Crystal  Symmetry  System  Method  Photodiode quantum efficiency (QE) at 850 nm [%]  η × f$_{3dB}$ [GHz]
rhombohedral La$_{3}$YO$_{6}$  #148  wavelength: 850, thickness: 1000, diameter: 20, bias: 1, gap: HSE06, bands: hse06  a photodiode's simulation (drift-diffusion, with HSE06's gap and carriers and r2SCAN's spectrum)  0.00  0.00